Simulation summary

formula, symmetry, theory, net magnetization [Bohr magnetons per atom]
LiCaSb, F-43m, DFT-r2SCAN, 0.00